Computed values

| Crystal | Case | Theory | Remark | Result |
|---|---|---|---|---|
| gas-phase reaction Zr(OEt)4 + H2S → Zr(OEt)3(SH) + EtOH | - | CCSD(T)//PBE0-D3(BJ) | not checked against measurements; the saddle lies below the separated products; the barrier from the reactants' complex may be much higher | one-step enthalpic barrier at 298 K, measured from the isolated reactants 10.3 kJ mol⁻¹ |
| gas-phase reaction Si(CH3)3(OCH3) + HOSiH2OSiH2OH → Si(CH3)3(OSiH2OSiH2OH) + CH3OH | second reactant: a molecular model of a pair of neighbouring silanols; surface modeled: silica | PW6B95-D3(BJ)//ωB97X-D3(BJ) | not checked against measurements; a proton relay through the neighboring OH wasn't searched, and can be far lower | enthalpy of activation at 298 K (singlet pathway, from separated reactants) 87.8 kJ mol⁻¹ |
| gas-phase reaction SiMe(OMe)3 + NH3 → SiMe(NH2)(OMe)2 + MeOH | - | CCSD(T)//PBE0-D3(BJ) | not checked against measurements; the barrier from the reactants' complex may be much higher | one-step enthalpic barrier at 298 K, measured from the isolated reactants 128.5 kJ mol⁻¹ |
| gas-phase reaction SiHMe3 → SiMe2 + CH4 | - | ωB97M-V//PBE0-D3(BJ) | this method missed its lab check | one-step enthalpic barrier at 298 K 317.6 kJ mol⁻¹; one-step Gibbs energy of the transition state relative to the reactants at 298 K and 1 bar 314 kJ mol⁻¹; one-step Gibbs energy of the transition state relative to the reactants at 500 K and 1 bar 312 kJ mol⁻¹; one-step Gibbs energy of the transition state relative to the reactants at 700 K and 1 bar 311 kJ mol⁻¹ |
| the gas-phase reaction MoOF4 + Si(OH)(OSiH3)3 → MoO(OSi(OSiH3)3)F3 + HF | second reactant: a molecular model of a lone silanol; surface modeled: silica | PW6B95-D3(BJ)//ωB97X-D3(BJ) | not checked against measurements | enthalpy of activation at 298 K (singlet pathway, from separated reactants) 3.6 kJ mol⁻¹ |
| the gas-phase addition WO2Cl2 + SiH4 → WO(SiH3)(OH)Cl2 | - | PBE0-D3(BJ)//ωB97X-D3(BJ) | not checked against measurements | enthalpy of activation at 298 K (singlet pathway, from separated reactants) 143.0 kJ mol⁻¹ |
| gas-phase reaction Rh(hfac)(chd) + H2 → RhH(chd) + Hhfac | chd: 1,3-cyclohexadiene, hfac: hexafluoroacetylacetonato | PBE0-D3(BJ) | not checked against measurements; the saddle lies below the separated products; oxidative addition wasn't searched | one-step enthalpic barrier at 298 K, measured from the isolated reactants 89.1 kJ mol⁻¹; ΔS^‡ of the elementary step at 298 K and 1 bar, vs. separated reactants -104 J/(mol K) |
| gas-phase reaction Zn(OMe)2 + HF → ZnF(OMe) + MeOH | - | ωB97M(2)//PBE0-D3(BJ) | not checked against measurements; the saddle lies below the separated products; the reactants first form a complex; the barrier from the reactants' complex may be much higher | one-step enthalpic barrier at 298 K, measured from the isolated reactants -46.5 kJ mol⁻¹ |
| gas-phase reaction TaCl4(NHiPr) → TaCl4(NH2) + propene | - | CCSD(T)//PBE0-D3(BJ) | not checked against measurements | one-step enthalpic barrier at 298 K 234.6 kJ mol⁻¹ |
| the gas-phase reaction P(iBu)3 → PH(iBu)2 + Me2C=CH2 | - | ωB97M-V//PBE0-D3(BJ) | not checked against measurements | one-step enthalpic barrier at 298 K 314.3 kJ mol⁻¹; one-step Gibbs energy of the transition state relative to the reactants at 298 K and 1 bar 313 kJ mol⁻¹; one-step Gibbs energy of the transition state relative to the reactants at 500 K and 1 bar 312 kJ mol⁻¹; one-step Gibbs energy of the transition state relative to the reactants at 700 K and 1 bar 310 kJ mol⁻¹ |
| gas-phase reaction SiMe3(NMe2) + HF → SiMe3F + HNMe2 | - | ωB97M(2)//PBE0-D3(BJ) | not checked against measurements; the barrier from the reactants' complex may be much higher | one-step enthalpic barrier at 298 K, measured from the isolated reactants 11.2 kJ mol⁻¹ |
| the gas-phase reaction SiH3I → SiHI + H2 | - | RPBE//PBE0-D3(BJ) | the same calculation in ωB97M-V missed its lab check on main-group barriers | enthalpy barrier at 298 K for one step 216.4 kJ mol⁻¹ |